- tetragonal RuSc₂Ge₂ in P4/mbm: r²SCAN Ge 4p orbital occupancy per atom 3.1, occupied Ge 4p band centre relative to EF -3.20 eV